We ran G0W0 from r2SCAN (with r2SCAN's spin-orbit coupling added) on LiSbSe2 (space group Fd-3m) and found that its computed spin-orbit-corrected G0W0 minimum direct gap is 1.78 eV and its computed ΔEg (direct minus fundamental, SOC-corrected G0W0) is 0.19 eV.

We ran Boltzmann equation in PET-OMat, on a structure that the potential relaxed and DFT didn't on rhombohedral Mg4O5V (space group R-3m) (temperature: 300) and found that its average phonon broadening relative to mode frequency at room temperature from the BTE with a machine-learning force field is 0.96 %, its κC/(κP + κC) at room temperature (phonon BTE, ML potential) is 3.22 %, its 4ph share of the total scattering rate of heat-carrying phonons at room temperature (phonon BTE with an ML potential) is 10.9 % and its phonon mean free path at 50% cumulative lattice thermal conductivity at room temperature (BTE, machine-learning potential) is 16.9 nm.

We ran r2SCAN+rVV10 on Zn2BeTe3 (space group Cmc21) and found that its shear modulus is 30 GPa and its elastic modulus (E) is 75 GPa.

We ran r2SCAN meta-GGA on orthorhombic BiRbSn (space group Pnma) and found that its density is 5.27 g/cm3, its formation energy ΔEcp relative to the most competing phases is 23 meV/atom and its crystal binding energy relative to isolated atoms is 2.43 eV/atom.

When argutite (germanium dioxide) is calculated with r2SCAN, without spin-orbit coupling, over all directions, the CBM effective mass is 0.28 m_e.

When orthorhombic O4SnZr (space group Pca2_1) is calculated with r2SCAN meta-GGA, the bulk modulus K is 179 GPa.

We ran r2SCAN+U on orthorhombic Nb2O6V2Zr (space group Cmcm) and found that its computed Eg is 1.29 eV.

When trigonal NSb2Ti6 (space group P-3m1) is calculated with r2SCAN meta-GGA, the formation energy from the elements is -0.81 eV/atom.

When orthorhombic AlC4NSi4 (space group Pmc2_1) is calculated with an optimally tuned hybrid, the computed Eg is 3.74 eV.

We ran r2SCAN+rVV10 on YB (space group Cmcm) and found that its volume per atom is 18.3 A^3/atom.

We ran r2SCAN+rVV10 on the (001) surface of RuIr4Te6Se4 (space group C2/m) (remark: may be polar) and found that its surface energy σ is 0.91 J/m^2.

We ran Boltzmann equation in r2SCAN on rhombohedral BIrO3 (space group R-3c) (temperature: 300) and found that its directionally averaged lattice thermal conductivity κL at room temperature from the r2SCAN phonon BTE is 73.60 W/m·K, its smallest principal value of the lattice thermal conductivity tensor at room temperature calculated with the r²SCAN functional is 69.0 W/m·K, its ratio of maximum to minimum directional lattice thermal conductivity at room temperature from the Boltzmann transport equation with the r2SCAN functional is 1.10, its average relative linewidth ⟨Γ/ω⟩ at room temperature from the r2SCAN phonon Boltzmann equation is 0.54 % and its relative coherence contribution to the lattice thermal conductivity at room temperature (BTE, r2SCAN) is 0.48 %.

We ran anisotropic Eliashberg theory in r2SCAN on cubic Li2NiSi (space group F-43m) and found that its anisotropic Eliashberg Tc (r2SCAN) is 0.2 K.

When orthorhombic N6TiZn3Zr2 (space group Pna2_1) is calculated with r2SCANh, the magnetization M is 0.00 Bohr magnetons per atom.

When trigonal Bi2Ga3In2O11Sn (space group P3m1) is calculated with r2SCAN, from the optical spectrum, the free-carrier plasma energy is 3.51 eV.

When rhombohedral C2Mg2O3Ti3 (space group R-3m) is calculated with r2SCAN meta-GGA, the density is 4.47 g/cm3, the formation energy ΔEcp relative to the most competing phases is 14 meV/atom, the crystal binding energy relative to isolated atoms is 6.29 eV/atom and the DOS at the Fermi level is 0.20 per eV per atom.